Computed values

[PBEsol] BaTiO3 (perovskite, 8 f.u. cell, 1 Sr in place of Ba, 1 Hf in place of Ti), single SQS, zero stress, space group R3m, pseudocubic axes a ≤ b ≤ c (remark: not checked against measurements; the cell is polar, so this may be a frozen ferroelectric's response; includes local shifts around the defects): P_ion (formal charges) = 20.9 μC cm⁻²
[PBEsol] perovskite-structured KNbO3, film orientation: (110), biaxial strain: 0%, SG: R3m, axes: pseudocubic, a ≤ b (remark: not checked against measurements; the cell is polar, so this may be a frozen ferroelectric's response; one mode may be slightly unstable): P_ion (formal charges) = 24.9 μC cm⁻²
[LDA] perovskite BaZrO3 with 2 substitutional N_O and 1 V_O in 8 formula units, lowest-energy config. found, stress = 0, SG P1, pseudocubic a ≤ b ≤ c (remark: not checked against measurements; functionals disagree on whether it's polar; the cell is polar, so this may be a frozen ferroelectric's response; includes local shifts around the defects): P_ion (formal charges) = 2.4 μC cm⁻²
[LDA] perovskite SrZrO3 with 1 W for Zr and 1 Sr vacancy in 8 formula units, lowest arrangement found, stress-free, space group P1, pseudocubic axes a ≤ b ≤ c (remark: not checked against measurements; the cell is polar, so this may be a frozen ferroelectric's response; includes local shifts around the defects): P_ion (formal charges) = 7.3 μC cm⁻²